DFT results

Crystal, Space group, Theory, Result
Cu3FeGa4O9, P-6m2, r2SCAN+U, "gain of the lowest order found, collinear or not, over the try's own 24.7 meV per magnetic atom; gain of a non-collinear order with the crystal held 30.7 meV per magnetic atom; angle between the nearest spins that lie on no one line 120 °; gain of a non-collinear order over the lowest collinear one 24.7 meV per magnetic atom; gain of a non-coplanar order over the lowest flat or collinear one 0.0 meV per magnetic atom; lead of the lowest order, collinear or not, over parallel spins 432 meV per magnetic atom"
Li4Mn9Fe2GeO16, P-4m2, r2SCAN+U, "gain of the lowest order found, collinear or not, over the try's own 17.7 meV per magnetic atom; gain of a non-collinear order with the crystal held 15.5 meV per magnetic atom; angle between the nearest spins that lie on no one line 122 °; gain of a non-collinear order over the lowest collinear one 17.7 meV per magnetic atom; gain of a non-coplanar order over the lowest flat or collinear one 0.0 meV per magnetic atom; lead of the lowest order, collinear or not, over parallel spins 196 meV per magnetic atom"
Mo2TcO8, C2/m, r2SCAN+U, "gain of the lowest order found, collinear or not, over the try's own 0.0 meV per magnetic atom; gain of a non-collinear order with the crystal held 0.0 meV per magnetic atom; gain of a non-collinear order over the lowest collinear one 0.0 meV per magnetic atom; gain of a non-coplanar order over the lowest flat or collinear one 0.0 meV per magnetic atom; lead of the lowest order, collinear or not, over parallel spins 96 meV per magnetic atom; magnetisation with spins free to turn 0.00 T"
TlFeO3, P6_3/mmc, r2SCAN+rVV10, "gain of the lowest order found, collinear or not, over the try's own 5.4 meV per magnetic atom; gain of a non-collinear order with the crystal held 14.0 meV per magnetic atom; angle between the nearest spins that lie on no one line 120 °; gain of a non-collinear order over the lowest collinear one 5.4 meV per magnetic atom; gain of a non-coplanar order over the lowest flat or collinear one 0.0 meV per magnetic atom; lead of the lowest order, collinear or not, over parallel spins 240 meV per magnetic atom"
Ca3IrO6, R-3, r2SCAN, "gain of the lowest order found, collinear or not, over the try's own 0.0 meV per magnetic atom; gain of a non-collinear order with the crystal held 0.0 meV per magnetic atom; gain of a non-collinear order over the lowest collinear one 0.0 meV per magnetic atom; gain of a non-coplanar order over the lowest flat or collinear one 0.0 meV per magnetic atom; lead of the lowest order, collinear or not, over parallel spins 23 meV per magnetic atom; magnetisation with spins free to turn 0.00 T"
Lu2MnO3(CN2), P-6m2, r2SCAN+rVV10, "gain of the lowest order found, collinear or not, over the try's own 8.2 meV per magnetic atom; gain of a non-collinear order with the crystal held 8.8 meV per magnetic atom; angle between the nearest spins that lie on no one line 120 °; gain of a non-collinear order over the lowest collinear one 8.2 meV per magnetic atom; gain of a non-coplanar order over the lowest flat or collinear one 0.0 meV per magnetic atom; lead of the lowest order, collinear or not, over parallel spins 108 meV per magnetic atom"
Cu3FeGaRh3O9, P3m1, r2SCAN+U, "gain of the lowest order found, collinear or not, over the try's own 0.0 meV per magnetic atom; gain of a non-collinear order with the crystal held 1.3 meV per magnetic atom; gain of a non-collinear order over the lowest collinear one 0.0 meV per magnetic atom; lead of the lowest order, collinear or not, over parallel spins 13 meV per magnetic atom"
MgMn3O4, P-43m, r2SCAN+U, "gain of the lowest order found, collinear or not, over the try's own 15.3 meV per magnetic atom; gain of a non-collinear order with the crystal held 17.9 meV per magnetic atom; angle between the nearest spins that lie on no one line 120 °; gain of a non-collinear order over the lowest collinear one 13.1 meV per magnetic atom; gain of a non-coplanar order over the lowest flat or collinear one 0.7 meV per magnetic atom; lead of the lowest order, collinear or not, over parallel spins 157 meV per magnetic atom"
MnHfN2, I4_1/amd, r2SCAN, "gain of the lowest order found, collinear or not, over the try's own 0.0 meV per magnetic atom; gain of a non-collinear order with the crystal held 0.0 meV per magnetic atom; gain of a non-collinear order over the lowest collinear one 0.0 meV per magnetic atom; gain of a non-coplanar order over the lowest flat or collinear one 0.0 meV per magnetic atom; lead of the lowest order, collinear or not, over parallel spins 0.0 meV per magnetic atom; magnetisation with spins free to turn 1.16 T"
RhMo3O12, P1, r2SCAN+U, "gain of the lowest order found, collinear or not, over the try's own 3.4 meV per magnetic atom; gain of a non-collinear order with the crystal held 0.0 meV per magnetic atom; gain of a non-collinear order over the lowest collinear one 0.0 meV per magnetic atom; gain of a non-coplanar order over the lowest flat or collinear one 0.0 meV per magnetic atom; lead of the lowest order, collinear or not, over parallel spins 5 meV per magnetic atom; magnetisation with spins free to turn 0.00 T"
BaLaNiRuO6, R3, r2SCAN, "gain of the lowest order found, collinear or not, over the try's own 0.0 meV per magnetic atom; gain of a non-collinear order with the crystal held 0.0 meV per magnetic atom; gain of a non-collinear order over the lowest collinear one 0.0 meV per magnetic atom; gain of a non-coplanar order over the lowest flat or collinear one 0.0 meV per magnetic atom; lead of the lowest order, collinear or not, over parallel spins 29 meV per magnetic atom; magnetisation with spins free to turn 0.00 T"
Mn3(P2S6)S, P3m1, r2SCAN+rVV10, "gain of the lowest order found, collinear or not, over the try's own 14.3 meV per magnetic atom; gain of a non-collinear order with the crystal held 23.7 meV per magnetic atom; angle between the nearest spins that lie on no one line 120 °; gain of a non-collinear order over the lowest collinear one 14.3 meV per magnetic atom; gain of a non-coplanar order over the lowest flat or collinear one 0.0 meV per magnetic atom; lead of the lowest order, collinear or not, over parallel spins 193 meV per magnetic atom"
CaMn8O16, Pc, r2SCAN+U, "gain of the lowest order found, collinear or not, over the try's own 5.7 meV per magnetic atom; gain of a non-collinear order with the crystal held 0.0 meV per magnetic atom; gain of a non-collinear order over the lowest collinear one 0.0 meV per magnetic atom; gain of a non-coplanar order over the lowest flat or collinear one 0.0 meV per magnetic atom; lead of the lowest order, collinear or not, over parallel spins 7 meV per magnetic atom; magnetisation with spins free to turn 0.00 T"
Cu2FeGaRh2O7, R3m, r2SCAN+U, "gain of the lowest order found, collinear or not, over the try's own 21.1 meV per magnetic atom; gain of a non-collinear order with the crystal held 25.7 meV per magnetic atom; angle between the nearest spins that lie on no one line 120 °; gain of a non-collinear order over the lowest collinear one 21.1 meV per magnetic atom; gain of a non-coplanar order over the lowest flat or collinear one 0.0 meV per magnetic atom; magnetisation with spins free to turn 0.00 T"
Mg5Fe2O8, P-3m1, r2SCAN, "gain of the lowest order found, collinear or not, over the try's own 30.0 meV per magnetic atom; gain of a non-collinear order with the crystal held 37.9 meV per magnetic atom; angle between the nearest spins that lie on no one line 120 °; gain of a non-collinear order over the lowest collinear one 30.0 meV per magnetic atom; gain of a non-coplanar order over the lowest flat or collinear one 0.0 meV per magnetic atom; lead of the lowest order, collinear or not, over parallel spins 370 meV per magnetic atom"
Sr2Fe2O5, Pbcm, r2SCAN+U, "gain of the lowest order found, collinear or not, over the try's own 0.0 meV per magnetic atom; gain of a non-collinear order with the crystal held 0.0 meV per magnetic atom; gain of a non-collinear order over the lowest collinear one 0.0 meV per magnetic atom; gain of a non-coplanar order over the lowest flat or collinear one 0.0 meV per magnetic atom; lead of the lowest order, collinear or not, over parallel spins 238 meV per magnetic atom; magnetisation with spins free to turn 0.00 T"
Fe3O4, P2_1/m, r2SCAN+U, "gain of the lowest order found, collinear or not, over the try's own 1.5 meV per magnetic atom; gain of a non-collinear order with the crystal held 1.4 meV per magnetic atom; angle between the nearest spins that lie on no one line 99 °; gain of a non-collinear order over the lowest collinear one 1.5 meV per magnetic atom; gain of a non-coplanar order over the lowest flat or collinear one 0.0 meV per magnetic atom; lead of the lowest order, collinear or not, over parallel spins 162 meV per magnetic atom"
Cu3FeRh4O9, P-6m2, r2SCAN+U, "gain of the lowest order found, collinear or not, over the try's own 25.0 meV per magnetic atom; gain of a non-collinear order with the crystal held 25.2 meV per magnetic atom; angle between the nearest spins that lie on no one line 120 °; gain of a non-collinear order over the lowest collinear one 21.5 meV per magnetic atom; gain of a non-coplanar order over the lowest flat or collinear one 0.0 meV per magnetic atom; magnetisation with spins free to turn 0.00 T"
In2GaVO6, P-6m2, r2SCAN, "gain of the lowest order found, collinear or not, over the try's own 0.0 meV per magnetic atom; gain of a non-collinear order with the crystal held 0.0 meV per magnetic atom; gain of a non-collinear order over the lowest collinear one 0.0 meV per magnetic atom; gain of a non-coplanar order over the lowest flat or collinear one 0.0 meV per magnetic atom; lead of the lowest order, collinear or not, over parallel spins 0.0 meV per magnetic atom; magnetisation with spins free to turn 0.20 T"
TiV2O4, Pnma, r2SCAN+U, "gain of the lowest order found, collinear or not, over the try's own 0.0 meV per magnetic atom; gain of a non-collinear order with the crystal held 1.9 meV per magnetic atom; gain of a non-collinear order over the lowest collinear one 0.0 meV per magnetic atom; gain of a non-coplanar order over the lowest flat or collinear one 0.0 meV per magnetic atom; lead of the lowest order, collinear or not, over parallel spins 64 meV per magnetic atom; magnetisation with spins free to turn 0.00 T"
LaFeO3, Cmcm, r2SCAN, "gain of the lowest order found, collinear or not, over the try's own 11.0 meV per magnetic atom; gain of a non-collinear order with the crystal held 4.3 meV per magnetic atom; angle between the nearest spins that lie on no one line 113 °; gain of a non-collinear order over the lowest collinear one 8.6 meV per magnetic atom; gain of a non-coplanar order over the lowest flat or collinear one 0.0 meV per magnetic atom; magnetisation with spins free to turn 0.00 T"
BaCuO2, C2, r2SCAN+U+rVV10, "gain of the lowest order found, collinear or not, over the try's own 0.0 meV per magnetic atom; gain of a non-collinear order with the crystal held 0.0 meV per magnetic atom; gain of a non-collinear order over the lowest collinear one 0.0 meV per magnetic atom; gain of a non-coplanar order over the lowest flat or collinear one 0.0 meV per magnetic atom; lead of the lowest order, collinear or not, over parallel spins 68 meV per magnetic atom; magnetisation with spins free to turn 0.00 T"
Mn3S4, C2/m, r2SCAN+rVV10, "gain of the lowest order found, collinear or not, over the try's own 0.0 meV per magnetic atom; gain of a non-collinear order with the crystal held 0.0 meV per magnetic atom; gain of a non-collinear order over the lowest collinear one 0.0 meV per magnetic atom; gain of a non-coplanar order over the lowest flat or collinear one 0.0 meV per magnetic atom; magnetisation with spins free to turn 0.00 T; net moment per magnetic atom with spins free to turn 0.00 μB"
Cu2MgO4, Fd-3m, r2SCAN+U, "gain of the lowest order found, collinear or not, over the try's own 0.0 meV per magnetic atom; gain of a non-collinear order with the crystal held 0.0 meV per magnetic atom; gain of a non-collinear order over the lowest collinear one 0.0 meV per magnetic atom; gain of a non-coplanar order over the lowest flat or collinear one 0.0 meV per magnetic atom; lead of the lowest order, collinear or not, over parallel spins 0.0 meV per magnetic atom; magnetisation with spins free to turn 0.65 T"